Computed values

With DFT (r2SCAN), we obtain for monoclinic LiHo(CN$_{2}$)$_{2}$ (space group C2/m) a mass per unit volume of 3.82 g/cm³ and a signed distance to the hull of all other phases (positive above) of 20 meV/atom.
Calculations on RbFeCl3 (space group I4/mcm) with DFT (r2SCAN) yield a mass per unit volume of 3.38 g/cm³, a signed distance to the hull of all other phases (positive above) of 10 meV/atom and an E$_{coh}$ per atom of 3.46 eV per atom.
With DFT-PBE, we obtain for orthorhombic barium difluoride (space group Pnma) a mass per unit volume of 5.22 g/cm³, a signed distance to the hull of all other phases (positive above) of 41 meV/atom and an E$_{coh}$ per atom of 5.25 eV per atom. Measurements on it find a density of 5.409 g/cm³ (orthorhombic). Measurements on BaF2 (Fm-3m) find a cohesive energy of 5.297 eV per atom.
Calculations on tetragonal Ti$_{2}$Os$_{2}$Be (space group I4/mmm) with r²SCAN+rVV10 yield a mass per unit volume of 11.67 g/cm³, a signed distance to the hull of all other phases (positive above) of 426 meV/atom, an E$_{coh}$ per atom of 6.49 eV per atom and an electronic DOS g(E$_{F}$) of 0.72 per eV per atom.